{"formula": "Hf4InC2Bi", "sg": "P-6m2, no. 187", "xc": "MACE-MPA-0 (machine-learned potential)", "single-crystal elastic constant C44 [GPa]": 71.26, "νH": 0.272, "speed of sound (longitudinal, polycrystalline) [km s⁻¹]": 4.381, "polycrystalline shear wave velocity [km s⁻¹]": 2.450, "Debye characteristic temperature from elastic data [K]": 309.5}
{"formula": "RbIBr6", "sg": "R-3m, no. 166", "xc": "PET-MAD-S 1.6 (machine-learned potential)", "single-crystal elastic constant C44 [GPa]": 10.70, "νH": 0.296, "speed of sound (longitudinal, polycrystalline) [km s⁻¹]": 2.139, "polycrystalline shear wave velocity [km s⁻¹]": 1.152, "Debye characteristic temperature from elastic data [K]": 112.7}
{"formula": "CuNiSr2P2", "sg": "P-6m2, no. 187", "xc": "PET-OMat-S (machine-learned potential)", "single-crystal elastic constant C44 [GPa]": 38.42, "νH": 0.234, "speed of sound (longitudinal, polycrystalline) [km s⁻¹]": 5.139, "polycrystalline shear wave velocity [km s⁻¹]": 3.030, "Debye characteristic temperature from elastic data [K]": 365.0}
{"formula": "AgZnVO4", "sg": "I-4", "xc": "CHGNet 0.3.0 (machine-learned potential)", "single-crystal elastic constant C44 [GPa]": 2.55, "νH": 0.452, "speed of sound (longitudinal, polycrystalline) [km s⁻¹]": 3.510, "polycrystalline shear wave velocity [km s⁻¹]": 1.036, "Debye characteristic temperature from elastic data [K]": 139.2}
{"formula": "Ti2Ca2O5", "sg": "P4/mmm, no. 123", "xc": "SevenNet-l3i5 (machine-learned potential)", "single-crystal elastic constant C44 [GPa]": 41.64, "νH": 0.293, "speed of sound (longitudinal, polycrystalline) [km s⁻¹]": 7.438, "polycrystalline shear wave velocity [km s⁻¹]": 4.021, "Debye characteristic temperature from elastic data [K]": 578.3}
{"formula": "Y2ZrP3", "sg": "P-3m1", "xc": "MACE-MPA-0 (machine-learned potential)", "single-crystal elastic constant C44 [GPa]": 94.37, "νH": 0.216, "speed of sound (longitudinal, polycrystalline) [km s⁻¹]": 6.487, "polycrystalline shear wave velocity [km s⁻¹]": 3.906, "Debye characteristic temperature from elastic data [K]": 465.4}
{"formula": "Zn2Cd3Se2Te3", "sg": "R3m, no. 160", "xc": "MACE-MPA-0+D3(BJ) (machine-learned potential)", "single-crystal elastic constant C44 [GPa]": 12.02, "νH": 0.357, "speed of sound (longitudinal, polycrystalline) [km s⁻¹]": 3.426, "polycrystalline shear wave velocity [km s⁻¹]": 1.613, "Debye characteristic temperature from elastic data [K]": 174.1}
{"formula": "GaPdGd", "sg": "P-62m, no. 189", "xc": "MACE-MPA-0 (machine-learned potential)", "single-crystal elastic constant C44 [GPa]": 45.91, "νH": 0.342, "speed of sound (longitudinal, polycrystalline) [km s⁻¹]": 3.713, "polycrystalline shear wave velocity [km s⁻¹]": 1.822, "Debye characteristic temperature from elastic data [K]": 222.5}
{"formula": "BaLi2GeO4", "sg": "I-42m, no. 121", "xc": "rigid-ion Morse (force field)", "single-crystal elastic constant C44 [GPa]": 23.97, "νH": 0.315, "speed of sound (longitudinal, polycrystalline) [km s⁻¹]": 5.091, "polycrystalline shear wave velocity [km s⁻¹]": 2.647, "Debye characteristic temperature from elastic data [K]": 374.9}
{"formula": "In7N2P5", "sg": "I-4m2, no. 119", "xc": "PET-OMat-S (machine-learned potential)", "single-crystal elastic constant C44 [GPa]": 44.90, "νH": 0.283, "empirically estimated Vickers hardness [GPa]": 5.367, "speed of sound (longitudinal, polycrystalline) [km s⁻¹]": 4.812, "polycrystalline shear wave velocity [km s⁻¹]": 2.646, "Debye characteristic temperature from elastic data [K]": 308.5}
{"formula": "SnSr6O8", "sg": "Fm-3m, no. 225", "xc": "r2SCAN", "single-crystal elastic constant C44 [GPa]": 51.48, "νH": 0.250, "speed of sound (longitudinal, polycrystalline) [km s⁻¹]": 5.835, "polycrystalline shear wave velocity [km s⁻¹]": 3.370, "Debye characteristic temperature from elastic data [K]": 429.4}
{"formula": "HfZrAl", "sg": "P63/mmc", "xc": "MACE-MPA-0 (machine-learned potential)", "single-crystal elastic constant C44 [GPa]": 65.20, "νH": 0.275, "speed of sound (longitudinal, polycrystalline) [km s⁻¹]": 4.809, "polycrystalline shear wave velocity [km s⁻¹]": 2.679, "Debye characteristic temperature from elastic data [K]": 326.4}
{"formula": "cesium-I", "xc": "PBEsol", "single-crystal elastic constant C44 [GPa]": 1.46, "νH": 0.349, "measured": "C44 1.5 GPa (bcc, 298 K), Poisson's ratio 0.295 (bcc, 298 K)"}
{"formula": "CaCu2Al", "sg": "R-3m", "case": "on the lattice of BaCu2Al", "xc": "SevenNet-l3i5 (machine-learned potential)", "single-crystal elastic constant C44 [GPa]": 5.09, "νH": 0.264}
{"formula": "NiFeScGe2", "sg": "I-4m2, no. 119", "xc": "SevenNet-0 (machine-learned potential)", "single-crystal elastic constant C44 [GPa]": 21.97, "νH": 0.407, "speed of sound (longitudinal, polycrystalline) [km s⁻¹]": 4.886, "polycrystalline shear wave velocity [km s⁻¹]": 1.936, "Debye characteristic temperature from elastic data [K]": 264.3}
{"formula": "Cd4SSe2Te", "sg": "R3m, no. 160", "xc": "PET-MAD-S 1.6 (machine-learned potential)", "single-crystal elastic constant C44 [GPa]": 13.61, "νH": 0.351, "speed of sound (longitudinal, polycrystalline) [km s⁻¹]": 3.520, "polycrystalline shear wave velocity [km s⁻¹]": 1.688, "Debye characteristic temperature from elastic data [K]": 183.0}
{"formula": "Al5NiFe4", "sg": "P4/mmm, no. 123", "xc": "MACE-MPA-0 (machine-learned potential)", "single-crystal elastic constant C44 [GPa]": 138.0, "νH": 0.246, "speed of sound (longitudinal, polycrystalline) [km s⁻¹]": 6.856, "polycrystalline shear wave velocity [km s⁻¹]": 3.978, "Debye characteristic temperature from elastic data [K]": 578.6}
{"formula": "RhFe2Cr", "sg": "I-4m2, no. 119", "xc": "MACE-MPA-0 (machine-learned potential)", "single-crystal elastic constant C44 [GPa]": 116.2, "νH": 0.269, "speed of sound (longitudinal, polycrystalline) [km s⁻¹]": 5.399, "polycrystalline shear wave velocity [km s⁻¹]": 3.035, "Debye characteristic temperature from elastic data [K]": 435.6}
{"formula": "Sc2In3AlN6", "sg": "P3m1", "xc": "SevenNet-l3i5 (machine-learned potential)", "single-crystal elastic constant C44 [GPa]": 82.42, "νH": 0.295, "speed of sound (longitudinal, polycrystalline) [km s⁻¹]": 6.973, "polycrystalline shear wave velocity [km s⁻¹]": 3.757, "Debye characteristic temperature from elastic data [K]": 548.3}
{"formula": "Zn2AgLa", "sg": "Fm-3m, no. 225", "xc": "PBEsol", "single-crystal elastic constant C44 [GPa]": 17.30, "νH": 0.386, "speed of sound (longitudinal, polycrystalline) [km s⁻¹]": 3.536, "polycrystalline shear wave velocity [km s⁻¹]": 1.521, "Debye characteristic temperature from elastic data [K]": 188.9}
{"formula": "Ni5PbGe", "sg": "P4/mmm", "xc": "MACE-MPA-0 (machine-learned potential)", "single-crystal elastic constant C44 [GPa]": 52.15, "νH": 0.363, "speed of sound (longitudinal, polycrystalline) [km s⁻¹]": 4.472, "polycrystalline shear wave velocity [km s⁻¹]": 2.071, "Debye characteristic temperature from elastic data [K]": 289.7}
{"formula": "Mo4TaNb3", "sg": "P4/mmm, no. 123", "xc": "MACE-MPA-0 (machine-learned potential)", "single-crystal elastic constant C44 [GPa]": 41.83, "νH": 0.370, "speed of sound (longitudinal, polycrystalline) [km s⁻¹]": 5.879, "polycrystalline shear wave velocity [km s⁻¹]": 2.669, "Debye characteristic temperature from elastic data [K]": 349.0}
{"formula": "Ta5C4N", "sg": "R-3m, no. 166", "xc": "PET-OMat-S (machine-learned potential)", "single-crystal elastic constant C44 [GPa]": 165.8, "νH": 0.296, "speed of sound (longitudinal, polycrystalline) [km s⁻¹]": 5.911, "polycrystalline shear wave velocity [km s⁻¹]": 3.182, "Debye characteristic temperature from elastic data [K]": 473.0}
{"formula": "SnB2MoO6", "sg": "R-3", "xc": "MACE-MPA-0 (machine-learned potential)", "single-crystal elastic constant C44 [GPa]": 23.28, "νH": 0.345, "speed of sound (longitudinal, polycrystalline) [km s⁻¹]": 5.115, "polycrystalline shear wave velocity [km s⁻¹]": 2.486, "Debye characteristic temperature from elastic data [K]": 364.1}